Simulation summary

When NiSi₂ (space group Cmcm) is calculated with DFT (r2SCAN), the mass per unit volume is 4.31 g/cm^3, the cohesive energy per atom is 4.66 eV per atom and the DOS at the Fermi level is 0.268 per eV per atom. Experiment gives NiSi2 (cubic, Fm-3m) a density of 4.8 g/cm³ (calculated from X-ray lattice constants). We ran DFT (r2SCAN) on Nb₂MoZn₆ (space group P6₃/mmc) and found that its mass per unit volume is 8.66 g/cm^3, its ΔE vs. competing phases is 1 meV per atom, its cohesive energy per atom is 3.22 eV per atom and its DOS at the Fermi level is 0.34 per eV per atom. We ran DFT-PBEsol on Ca₃₈Mn₇Bi₁₅N₁₅ (space group P4/mmm) and found that its mass per unit volume is 5.42 g/cm^3, its ΔE vs. competing phases is 56 meV per atom and its DOS at the Fermi level is 0.02 per eV per atom. When Ba₂Sr₃O₅ (space group P1̄) is calculated with DFT (r2SCAN), the mass per unit volume is 5.46 g/cm^3, the ΔE vs. competing phases is 24 meV per atom and the cohesive energy per atom is 5.23 eV per atom.